| formula | system | theory | energy change on structural relaxation of the cation after vertical ionization [eV] | energy change on structural relaxation of the anion after vertical electron attachment [eV] |
|---|---|---|---|---|
| gaseous Si(CF3)Cl | name: chloro(trifluoromethyl)silicon | ωB97M-V//ωB97X-D3(BJ) | -0.49 | -0.23 |